Simulation summary

| compound | case | method | remark | sphere-projected s population difference for the same atom (defective minus defect-free) |
|---|---|---|---|---|
| low-density amorphous InGaZnO4 (4.75 g/cm³) | In atom (with a share of the trapped electrons; neighbours O at 2.12, 2.17 and 2.63 Å; nearest metal Zn at 2.73 Å; 2.98 Å from the defect) at interstitial H (charge -1; as a hydroxyl; nearest metals In at 2.5 Å, Zn at 2.5 Å, In at 2.8 Å, Ga at 2.9 Å and In at 3.0 Å) | r2SCAN meta-GGA | a learned potential made the glass; metals trap two of the electrons, and in HSE06 such forms are almost never as stable as charge +1 | 0.24 |